Relaxed structures from a DFT study of Al on C's site next to Be on C's site in C (Fd-3m)

They can include metastable forms, forms that only their symmetry keeps from distorting, and reference structures, such as a clean host or a free molecule. Many lattices were held, and may come from another functional. Learned potentials proposed many of the starting structures, and made any amorphous part.

A supercell with the defect (1 Al, 1 Be and 214 C atoms, net moment 1 μB), relaxed in HSE06:
216
Lattice="0 0 10.6793 0 -10.6793 0 10.6793 0 0" pbc="T T T"
C 4.001 -10.233 0.447
C 0.448 -6.668 0.448
C 4.007 -6.667 0.448
C 2.223 -4.888 0.443
C 5.778 -4.896 0.448
C 9.344 -4.894 0.446
C 0.437 -3.105 0.432
C 3.998 -3.112 0.443
C 2.207 -1.323 0.432
C 5.779 -1.337 0.447
C 7.536 -10.228 0.485
C 0.488 -10.125 0.531
C 5.776 -8.453 0.456
C 2.245 -8.434 0.45
C 9.34 -8.422 0.489
C 7.562 -6.666 0.456
C 7.545 -3.137 0.452
C 9.226 -1.418 0.541
C 3.118 -9.339 1.339
C 1.339 -7.553 1.342
C 4.891 -7.56 1.341
C 3.114 -5.778 1.335
C 6.67 -5.781 1.341
C 10.234 -5.779 1.338
C 1.329 -3.995 1.329
C 4.888 -4.002 1.335
C 8.45 -4.009 1.338
C 3.103 -2.218 1.327
C 6.666 -2.228 1.34
C 10.221 -2.219 1.332
C 1.326 -0.421 1.334
C 4.889 -0.444 1.337
C 6.654 -9.344 1.36
C 10.25 -9.299 1.381
C 8.455 -7.542 1.361
C 8.427 -0.445 1.367
C 2.23 -10.23 2.234
C 5.771 -10.233 2.239
C 9.344 -10.226 2.241
C 4.005 -8.451 2.23
C 7.56 -8.449 2.238
C 2.227 -6.666 2.227
C 5.783 -6.673 2.23
C 9.343 -6.66 2.24
C 0.445 -4.889 2.223
C 4.002 -4.891 2.225
C 7.56 -4.896 2.231
C 2.219 -3.109 2.218
C 5.777 -3.116 2.227
C 9.338 -3.124 2.236
C 0.437 -1.323 2.22
C 3.997 -1.333 2.222
C 0.446 -8.424 2.258
C 7.541 -1.341 2.252
C 1.338 -9.336 3.123
C 4.89 -9.343 3.122
C 8.452 -9.341 3.125
C 3.116 -7.56 3.116
C 6.672 -7.562 3.122
C 10.237 -7.546 3.133
C 1.336 -5.778 3.114
C 4.893 -5.783 3.116
C 8.453 -5.78 3.122
C 3.112 -4.001 3.11
C 6.671 -4.005 3.115
C 10.233 -4.006 3.116
C 1.33 -2.22 3.107
C 4.889 -2.225 3.112
C 8.449 -2.228 3.121
C 3.115 -0.441 3.116
C 6.662 -0.445 3.128
C 10.232 -0.441 3.117
C 0.448 -10.232 4.006
C 4.006 -10.234 4.005
C 7.561 -10.235 4.011
C 2.231 -8.451 4.007
C 5.784 -8.454 4.01
C 9.346 -8.45 4.012
C 0.448 -6.665 4.01
C 4.006 -6.673 4.006
C 7.564 -6.674 4.01
C 2.226 -4.892 4.001
C 5.783 -4.896 4.006
C 9.343 -4.896 4.006
C 0.445 -3.114 3.999
C 4.003 -3.115 4.001
C 7.56 -3.121 4.007
C 2.224 -1.334 3.999
C 5.777 -1.338 4.007
C 9.344 -1.337 4.006
C 3.123 -9.343 4.891
C 6.673 -9.346 4.898
C 10.239 -9.343 4.894
C 1.341 -7.56 4.893
C 4.897 -7.564 4.897
C 8.456 -7.564 4.898
C 3.117 -5.783 4.893
C 6.674 -5.786 4.897
C 10.238 -5.782 4.892
C 1.337 -4.005 4.888
C 4.894 -4.006 4.893
C 8.454 -4.012 4.89
C 3.115 -2.226 4.887
C 6.67 -2.231 4.892
C 10.235 -2.229 4.889
C 1.339 -0.445 4.889
C 4.893 -0.447 4.891
C 8.453 -0.449 4.894
C 2.24 -10.234 5.771
C 5.78 -10.239 5.78
C 9.351 -10.241 5.78
C 0.456 -8.453 5.778
C 4.009 -8.455 5.785
C 7.565 -8.455 5.786
C 2.23 -6.674 5.784
C 5.786 -6.677 5.787
C 9.349 -6.67 5.781
C 0.448 -4.901 5.775
C 4.006 -4.896 5.783
C 7.564 -4.9 5.784
C 2.229 -3.118 5.775
C 5.784 -3.12 5.784
C 9.344 -3.131 5.77
C 0.45 -1.339 5.777
C 4.01 -1.338 5.776
C 7.563 -1.346 5.777
C 8.461 -9.352 6.661
C 1.36 -9.346 6.653
C 4.897 -9.347 6.675
C 3.122 -7.564 6.673
C 6.678 -7.568 6.678
C 10.25 -7.551 6.66
C 1.342 -5.784 6.669
C 4.897 -5.787 6.674
C 8.457 -5.788 6.674
C 3.117 -4.007 6.67
C 6.673 -4.012 6.673
C 10.239 -4.023 6.656
C 8.456 -2.251 6.651
C 1.342 -2.233 6.66
C 4.893 -2.231 6.67
C 6.66 -0.46 6.66
C 10.24 -0.452 6.667
C 3.13 -0.449 6.659
C 7.545 -10.268 7.543
C 0.487 -10.234 7.533
C 9.376 -8.436 7.545
C 0.449 -3.148 7.532
C 9.343 -1.38 7.531
C 2.25 -1.34 7.538
C 4.008 -10.237 7.562
C 2.236 -8.452 7.561
C 5.786 -8.456 7.566
C 0.456 -6.669 7.563
C 4.009 -6.675 7.565
C 7.566 -6.676 7.566
C 2.231 -4.898 7.56
C 5.785 -4.899 7.564
C 9.347 -4.901 7.56
C 4.007 -3.121 7.561
C 7.562 -3.127 7.56
C 5.778 -1.346 7.564
C 10.357 -9.31 8.417
C 1.34 -4.013 8.445
C 10.256 -2.27 8.404
C 3.12 -2.23 8.447
C 8.424 -0.567 8.415
C 1.367 -0.464 8.413
C 6.662 -9.352 8.462
C 3.119 -9.345 8.454
C 4.896 -7.565 8.457
C 8.461 -7.551 8.463
C 1.359 -7.545 8.455
C 3.123 -5.782 8.453
C 6.674 -5.787 8.457
C 10.239 -5.784 8.453
C 4.891 -4.012 8.453
C 8.454 -4.012 8.451
C 6.656 -2.249 8.455
C 4.893 -0.45 8.454
Be 8.817 -9.714 8.828
C 0.493 -1.412 9.229
C 2.227 -10.237 9.343
C 4.007 -8.453 9.346
C 0.484 -8.427 9.342
C 2.239 -6.663 9.344
C 5.779 -6.669 9.349
C 0.448 -4.895 9.342
C 4.006 -4.895 9.344
C 7.563 -4.899 9.345
C 2.231 -3.123 9.339
C 5.773 -3.128 9.343
C 9.349 -3.126 9.336
C 7.538 -1.372 9.339
C 4.002 -1.337 9.343
C 5.78 -10.241 9.351
C 7.543 -8.432 9.379
C 9.351 -6.67 9.351
Al 9.976 -0.146 9.921
C 1.36 -9.313 10.248
C 4.892 -9.344 10.239
C 3.126 -7.552 10.237
C 10.238 -7.559 10.241
C 6.659 -7.549 10.25
C 1.338 -5.78 10.234
C 4.892 -5.781 10.236
C 8.454 -5.783 10.239
C 3.116 -4.006 10.23
C 6.664 -4.015 10.235
C 10.233 -4.004 10.231
C 1.328 -2.222 10.207
C 4.889 -2.227 10.234
C 8.433 -2.249 10.235
C 3.11 -0.443 10.232
C 6.671 -0.449 10.239
C 8.422 -9.306 10.357
